Q: What does SevenNet-0+D3(BJ) (machine-learned potential) give for InAl6N7 (R3m) (+1% uniaxial strain along [0001], other dimensions held)?
A: The strain energy per atom is 1.410 meV/atom and the applied uniaxial stress (σ > 0 for tension) is 4.017 GPa.

Q: What does r2SCAN+rVV10 give for rhombohedral BeCd3S2Se2 (R3m) ((10-10) plane strained biaxially by +1%, remaining dimensions unchanged)?
A: The strain energy per atom is 2.158 meV/atom and the mean in-plane stress (negative in compression) is 1.422 GPa.

Q: What does MEAM (force field) give for tetragonal MnFe2Ni (I4/mmm) (+1% equibiaxial strain in (001))?
A: The strain energy per atom is 0.869 meV/atom and the mean in-plane stress (negative in compression) is 1.112 GPa.

Q: What does SevenNet-0 (machine-learned potential) give for SnGe (P-3m1) (+1.6% biaxial strain in the (0001) plane, other dimensions held)?
A: The strain energy per atom is 3.775 meV/atom and the mean in-plane stress (negative in compression) is 1.240 GPa.

Task: estimate the DFT (r2SCAN) result for rock salt PbTe (uniaxial [110] strain of +0.75%).
Answer: strain energy per atom 0.295 meV/atom and applied uniaxial stress (σ > 0 for tension) 0.363 GPa

Task: estimate the DFT (r2SCAN) result for rhombohedral ordered Cd0.4Hg0.6Te (R3m) (-2% equibiaxial strain in (0001)).
Answer: strain energy per atom 6.549 meV/atom and mean in-plane stress (negative in compression) -1.505 GPa

Q: What does PET-OMat-S+D3(BJ) (machine-learned potential) give for Hg4CdSeTe4 (R3m) (+2.4% shear strain between [11-20] and [0001])?
A: The strain energy per atom is 0.621 meV/atom and the shear component of the stress tensor is 0.255 GPa.

Q: What does DFT (r2SCAN) give for monoclinic RaS2 (C2/c) (-1.6% equibiaxial strain in (001))?
A: The strain energy per atom is 2.523 meV/atom and the mean in-plane stress (negative in compression) is -0.790 GPa.

Q: What does DFT (r2SCAN) give for Cs2ZrBr5I (I4mm) (-0.8% biaxial strain in the (100) plane)?
A: The strain energy per atom is 0.339 meV/atom and the mean in-plane stress (negative in compression) is -0.179 GPa.

Task: estimate the r2SCAN+SOC result for tetragonal Cs2PtF4Cl2 (I4/mmm) (uniaxial [001] strain of -1%).
Answer: strain energy per atom 0.140 meV/atom and applied uniaxial stress (σ > 0 for tension) -0.199 GPa

Q: What does SevenNet-0 (machine-learned potential) give for rhombohedral CsLi2BiBr6 (R-3) (+0.5% equibiaxial strain in (10-10))?
A: The strain energy per atom is 0.099 meV/atom and the mean in-plane stress (negative in compression) is 0.080 GPa.

Q: What does DFT (LDA) give for cubic Mg2Si (Fm-3m) (uniaxial [001] strain of +1.2%)?
A: The strain energy per atom is 1.105 meV/atom and the applied uniaxial stress (σ > 0 for tension) is 1.426 GPa.